Computed values

Cu6Zn6In (C2/m), neutral Cu vacancy (site 2 of 2), 26-atom supercell / r2SCAN / mean outward relaxation of the nearest neighbours around the defect: -0.059 Å / maximum displacement of a host atom from its unrelaxed position: 0.108 Å
Pd4Ni2Ge2Si (Amm2), neutral Si vacancy, 36-atom supercell / r2SCAN / mean outward relaxation of the nearest neighbours around the defect: -0.043 Å / maximum displacement of a host atom from its unrelaxed position: 0.177 Å
Ru2BiO6 (P-31m), neutral O vacancy, 27-atom cell / r2SCAN / mean outward relaxation of the nearest neighbours around the defect: -0.116 Å / maximum displacement of a host atom from its unrelaxed position: 0.282 Å
AgAlSiTe4 (I-4), neutral Te-on-Ag antisite, 35-atom cell / r2SCAN / mean outward relaxation of the nearest neighbours around the defect: 0.248 Å / maximum displacement of a host atom from its unrelaxed position: 0.555 Å